PBEsol+SOC run on Ti4CoAu (P4/mmm) finished: D(E) averaged from about 0.2 eV below to about 0.2 eV above EF = 0.649 states/eV per atom, largest local spin magnetic moment μ_spin = 0.536 μ_B, largest single-atom μ_orb (magnitude) = 0.021 μ_B